{"formula": "CHCCHCHCHC* dissociation into CCHCHCHC* and CH* on Cu(111)", "xc": "optB88-vdW//rev-vdW-DF2", "remark": "the same calculation in rev-vdW-DF2 missed its lab check", "reaction barrier measured from the adsorbed reactant [eV]": 1.80}
{"formula": "surface reaction CHOH_ads → CH_ads + OH_ads on NbSi2(10-12), Si termination", "xc": "r2SCAN+rVV10//rev-vdW-DF2", "remark": "the same calculation in rev-vdW-DF2 missed its lab check; the surface itself rearranges", "reaction barrier measured from the adsorbed reactant [eV]": 0.64}
{"formula": "SiFI* → SiI* + F* on the Si-terminated (10-11) surface of hexagonal MoSi2", "xc": "rev-vdW-DF2", "remark": "this method missed its lab check; the surface itself rearranges", "reaction barrier measured from the adsorbed reactant [eV]": 0.49}
{"formula": "CH2CH* dissociation into CH2* and CH* on Rh(111)", "xc": "r2SCAN+rVV10//rev-vdW-DF2", "remark": "the same calculation in rev-vdW-DF2 missed its lab check; the slab's lower magnetic state isn't used", "reaction barrier measured from the adsorbed reactant [eV]": 0.93}
{"formula": "reaction Ru(EtCp)(dmpd)* → Ru(EtCp)* + dmpd* on Ru(0001) precovered with 1.3 (EtCp) per nm²", "case": "1.59 nm² cell, dmpd: 2,4-dimethylpentadienyl", "xc": "optB88-vdW//rev-vdW-DF2", "remark": "the same calculation in rev-vdW-DF2 missed its lab check on clean surfaces' barriers; only an estimate, as no saddle converged", "reaction barrier measured from the adsorbed reactant [eV]": 2.18, "transition-state energy referenced to the vapor-phase reactant [eV]": 0.88}
{"formula": "reaction Ti(N(CH3)2)2CpN* → Ti(N(CH3)2)CpN* + N(CH3)2* on N/Ti-terminated TiN(100)", "xc": "RPBE//rev-vdW-DF2", "remark": "the saddle has no imaginary mode on a rigid slab; the barrier may be too low, as DFT didn't follow the whole path", "reaction barrier measured from the adsorbed reactant [eV]": 0.17}
{"formula": "reaction Al(hfac)Cl2* → AlCl2* + hfac* on Al-terminated θ-CuAl2(001)", "case": "hfac: hexafluoroacetylacetonate", "xc": "optB88-vdW//rev-vdW-DF2", "remark": "the same calculation in rev-vdW-DF2 missed its lab check; DFT didn't follow the whole path", "reaction barrier measured from the adsorbed reactant [eV]": 0.95, "transition-state energy referenced to the vapor-phase reactant [eV]": -1.92}
{"formula": "Co(C2H5)Cl(a) → Co(C2H4)Cl(a) + H(a) on the Co(0001) facet", "xc": "rev-vdW-DF2", "remark": "this method missed its lab check", "reaction barrier measured from the adsorbed reactant [eV]": 0.60}
{"formula": "CH3C(CH3)NH(a) → CH3C(CH3)N(a) + H(a) on the Mo(111) facet", "xc": "rev-vdW-DF2", "remark": "this method missed its lab check", "reaction barrier measured from the adsorbed reactant [eV]": 0.98, "transition-state energy referenced to the vapor-phase reactant [eV]": -1.11}
{"formula": "AlHBr2(a) → AlHBr(a) + Br(a) on the W(110) facet", "xc": "rev-vdW-DF2", "remark": "this method missed its lab check; the saddle is mainly another motion than the bond's breaking", "reaction barrier measured from the adsorbed reactant [eV]": 0.06, "transition-state energy referenced to the vapor-phase reactant [eV]": -2.93}
{"formula": "conversion of Al(iPr2AMD)(CH3)2* to Al(CH3)2* and iPr2AMD* on CoAl(110) with both Al and Co in the terminating layer", "case": "iPr-amd: N,N'-diisopropylacetamidinate", "xc": "optB88-vdW//rev-vdW-DF2", "remark": "the same calculation in rev-vdW-DF2 missed its lab check", "reaction barrier measured from the adsorbed reactant [eV]": 0.10, "transition-state energy referenced to the vapor-phase reactant [eV]": -1.31}
{"formula": "splitting of adsorbed BHN(C(CH3)(NCH3))(CH3) into surface-bound BH and N,N'-dimethylacetamidinate fragments on the (111) face of iridium", "case": "Me-amd: N,N'-dimethylacetamidinate", "xc": "r2SCAN+rVV10//rev-vdW-DF2", "remark": "the same calculation in rev-vdW-DF2 missed its lab check", "reaction barrier measured from the adsorbed reactant [eV]": 0.63}